Simulation summary

We ran r2SCAN on Sr2MgZn2 (C2/c) (remark: metallic, and in good metals electrons carry most of the heat) and found that its ratio of bulk modulus to shear modulus is 2.43, its compressional wave velocity is 3.49 km/s, its transverse sound velocity is 1.80 km/s, its average speed of sound is 2.01 km/s, its Debye temp. is 195 K and its minimal lattice thermal conductivity (k_min) is 0.42 W m⁻¹ K⁻¹.
We ran r2SCAN on the Ta-Nb-W compound TaNb3W4 (Pmmm) (remark: metallic, and in good metals electrons carry most of the heat) and found that its ratio of bulk modulus to shear modulus is 3.27, its compressional wave velocity is 4.84 km/s, its transverse sound velocity is 2.26 km/s, its average speed of sound is 2.54 km/s, its Debye temp. is 295 K and its minimal lattice thermal conductivity (k_min) is 0.79 W m⁻¹ K⁻¹.
We ran r2SCAN on the Ga-Al compound Ga6Al (P4/mmm) (remark: metallic, and in good metals electrons carry most of the heat) and found that its ratio of bulk modulus to shear modulus is 10.3, its compressional wave velocity is 3.42 km/s, its transverse sound velocity is 1.00 km/s, its average speed of sound is 1.14 km/s, its Debye temp. is 130 K and its minimal lattice thermal conductivity (k_min) is 0.44 W m⁻¹ K⁻¹.
When copper iron fluoride (Cu2FeF6) (P2_1/c) is calculated with r2SCAN+U, the ratio of bulk modulus to shear modulus is 2.17, the compressional wave velocity is 4.38 km/s, the transverse sound velocity is 2.34 km/s, the average speed of sound is 2.61 km/s, the Debye temp. is 337 K and the minimal lattice thermal conductivity (k_min) is 0.95 W m⁻¹ K⁻¹.
We ran r2SCAN on La4Ag3O4S4 (I-42m) (remark: metallic, and in good metals electrons carry most of the heat) and found that its ratio of bulk modulus to shear modulus is 1.97, its compressional wave velocity is 4.48 km/s, its transverse sound velocity is 2.46 km/s, its average speed of sound is 2.75 km/s, its Debye temp. is 304 K and its minimal lattice thermal conductivity (k_min) is 0.72 W m⁻¹ K⁻¹.
We ran r2SCAN on SmNi2B2 (C2/c) (remark: metallic, and in good metals electrons carry most of the heat) and found that its ratio of bulk modulus to shear modulus is 2.46, its compressional wave velocity is 5.79 km/s, its transverse sound velocity is 2.97 km/s, its average speed of sound is 3.33 km/s, its Debye temp. is 429 K and its minimal lattice thermal conductivity (k_min) is 1.2 W m⁻¹ K⁻¹.
When C3H9ClN4O7 (P-1) is calculated with r2SCAN+rVV10, the ratio of bulk modulus to shear modulus is 2.23, the compressional wave velocity is 4.00 km/s, the transverse sound velocity is 2.12 km/s, the average speed of sound is 2.37 km/s, the Debye temp. is 333 K and the minimal lattice thermal conductivity (k_min) is 1.0 W m⁻¹ K⁻¹.
When yttrium copper silicide (Y3Cu11Si4) (P6_3/mmc) is calculated with r2SCAN (remark: metallic, and in good metals electrons carry most of the heat), the ratio of bulk modulus to shear modulus is 2.16, the compressional wave velocity is 5.46 km/s, the transverse sound velocity is 2.92 km/s, the average speed of sound is 3.26 km/s, the Debye temp. is 399 K and the minimal lattice thermal conductivity (k_min) is 1.1 W m⁻¹ K⁻¹.
When Y2Ni4ZnAs3 (P-4m2) is calculated with r2SCAN (remark: metallic, and in good metals electrons carry most of the heat), the ratio of bulk modulus to shear modulus is 2.47, the compressional wave velocity is 5.29 km/s, the transverse sound velocity is 2.71 km/s, the average speed of sound is 3.04 km/s, the Debye temp. is 362 K and the minimal lattice thermal conductivity (k_min) is 0.96 W m⁻¹ K⁻¹.
When V2Ru3As2 (R3m) is calculated with r2SCAN, the ratio of bulk modulus to shear modulus is 2.78, the compressional wave velocity is 5.80 km/s, the transverse sound velocity is 2.86 km/s, the average speed of sound is 3.21 km/s, the Debye temp. is 392 K and the minimal lattice thermal conductivity (k_min) is 1.1 W m⁻¹ K⁻¹.
When neodymium osmium boride (NdOs4B4) (P4_2/n) is calculated with r2SCAN (remark: metallic, and in good metals electrons carry most of the heat), the ratio of bulk modulus to shear modulus is 2.38, the compressional wave velocity is 5.56 km/s, the transverse sound velocity is 2.89 km/s, the average speed of sound is 3.23 km/s, the Debye temp. is 411 K and the minimal lattice thermal conductivity (k_min) is 1.2 W m⁻¹ K⁻¹.
When calcium palladium fluoride (CaPd3F9) (Cc) is calculated with r2SCAN, the ratio of bulk modulus to shear modulus is 2.69, the compressional wave velocity is 3.63 km/s, the transverse sound velocity is 1.81 km/s, the average speed of sound is 2.03 km/s, the Debye temp. is 249 K and the minimal lattice thermal conductivity (k_min) is 0.68 W m⁻¹ K⁻¹.